DFT results

Compound & Space group & Case & Theory & Remark & Result \\
\hline
HCOOH* → HCO* + OH* on N(CH₃)₂/Mo(110) (N(CH₃)₂ precoverage = 4.5 nm⁻²) & - & 1.12 nm² of surface per periodic cell & r2SCAN+rVV10//rev-vdW-DF2 & not checked against measurements; the layer rearranges into a higher form than its reference, and a lower one may exist & reaction energy (each species adsorbed separately) -1.66 eV \\
bare Au(111) surface & - & ordered monolayer of the carboxylic acid C12H24O3 (R-COOH → RCOO* + ½ H2, R = 11-hydroxyundecyl) & BEEF-vdW on rev-vdW-DF2 geometries & this kind of calculation missed its lab check; without the herringbone reconstruction & packing density with the lowest energy per molecule (out of 3.92, 4.58 and 5.49) 4.58 molecules/nm² \\
CdTe (cadmium telluride) & - & chromium at the cadmium position (CrCd) & r2SCAN+rVV10 with HSE06 band edges & such peaks were too low in GaN; this method missed its lab check on levels & emission peak if radiative (electron capture at charge +1) 1.00 eV \\
amorphous indium zinc oxide with an atomic In:Zn ratio of 1:2 & - & In atom (bonded to 5 O; 3.26 Å from the defect) at an O vacancy (charge 0; the missing O was bonded to 1 In and 3 Zn; nearest metals Zn at 1.6 Å, In at 1.6 Å, Zn at 2.2 Å, Zn at 2.8 Å and In at 3.3 Å) & LAK on r2SCAN geometries & such values missed their lab check, which had only other elements; a learned potential made the glass; it may ionize in a larger cell; the sign means little, as η is near 1 & quadrupole coupling C_Q of ¹¹⁵In -262 MHz \\
amorphous Ga-Zn oxide (Ga:Zn = 5:1) & - & O atom (bonded to 3 Ga at 1.80 to 1.93 Å), defect-free, quenched sample 7 & r2SCAN with semicore states & such values missed their lab check; a learned potential made the glass & quadrupole coupling C_Q of ¹⁷O 5.62 MHz \\
wurtzite GaN & P63mc & Be on Ga's site next to Si on Ga's site, charge 0, atom: Be with 4 N at 1.77 to 2.02 Å, part of the defect & r2SCAN ΔSCF & such values missed their lab check, which had only other elements; functionals differ on Be's initial-state shifts & initial-state part of the Be 1s shift (relative to Be on Ga's site at charge -1) 0.51 eV; final-state (screening) part of the Be 1s shift (relative to Be on Ga's site at charge -1) 0.10 eV \\
clean Cu(100) surface & - & band of the umbrella of CH3 bonded to N (mixed with the antisymmetric deformation of CH3 bonded to Si; 2 modes per cell) at the reacting site after the step SiMe3(NMe2) → SiMe3* + NMe2*, cell covering 1.0 square nanometres & PBEsol & not checked against measurements; the product may have lower forms & infrared intensity (per cell, field normal to the surface) 0.1 km/mol \\
wurtzite AlN & P63mc & S on N's site next to a vacancy of N, charge +1, spin 1/2, about C1 symmetry, nucleus: Al with 3 N at 1.88 to 1.90 Å, 2.67 Å from the atom with the most spin & HSE06 & the isotropic part lacks core polarization & principal ²⁷Al hyperfine value (smallest in size) 103 MHz; principal ²⁷Al hyperfine value (middle in size) 104 MHz; principal ²⁷Al hyperfine value (largest in size) 149 MHz \\
Hf₂Si₂O₅N₂ in the amorphous state & - & reaction Si-N + HBr → Si-Br + H-N of one molecule with one Si-N bond, one bond picked for low TS energy, r = 1.78 Å, attacked Si coordination: 2 O + 2 N, leaving N coordination: 1 Si + 3 Hf (98°, 112°, 136° to the bond) & r2SCAN+rVV10 & a learned potential made the glass; other bonds change too & zero-point correction to the energy of the molecule beside the bond before it reacts (relative to the free gas and the empty glass) 0.06 eV; zero-point correction to the reaction energy (from the free gas and the empty glass) 0.15 eV \\
rutile germania & P4₂/mnm & arsenic at the germanium position adjacent to arsenic at the germanium position (AsGe–AsGe), charge +1, spin 1/2, about C2v symmetry, nucleus: O with 2 Ge at 1.87 to 1.88 Å and 1 As at 1.94 Å, 1.94 Å from the atom with the most spin, mean of 2 alike & PBEsol on HSE06 geometries & this charge is never the stable one & isotropic ¹⁷O hyperfine coupling a -96.8 MHz; axial ¹⁷O hyperfine coupling b (A∥ = a + 2b) -8.79 MHz; quadrupole coupling eQVzz/h of ¹⁷O 8.13 MHz; net spin on the atom (in its Voronoi cell) 0.062 electrons \\
α-AlF₃(011̄2) at the hexacoordinated surface site & - & ligand transfer F* + HBr → Br* + HF, which hands Br to a top Al atom (originally bonded to 6 F), simulation cell with a 1.92 nm² cross-section parallel to the surface & RPBE//r2SCAN+rVV10 & not checked against measurements & adsorption energy before reaction (negative if bound) -0.25 eV; reaction energy (from the separated reactants to the separated products) 0.48 eV; reaction energy (from the separated reactants to the adsorbed products, before desorption) -0.35 eV; desorption energy of the gaseous product 0.83 eV \\
HfSiO₄ in the amorphous state & - & reaction Si-O + CH3OH → Si-OCH3 + H-O of one molecule with one Si-O bond, 3 typical bonds, averaged & rev-vdW-DF2 on r2SCAN+rVV10 geometries & the same calculation in r2SCAN+rVV10 missed its lab check on reaction energies; a learned potential made the glass; the search is unsure in glasses with a metal; at some sites the attacked bond doesn't fully break & reaction energy (from the free gas and the empty glass, negative if favourable) 0.96 eV \\